DFT results

Compound; Symmetry; System; Method; Energy relative to the unstrained cell [meV/atom]; Mean in-plane stress, positive in tension [GPa]
Hf2ZrSSe5; Cm; +1% biaxial strain in the (001) plane; rVV10; 2.038; 1.265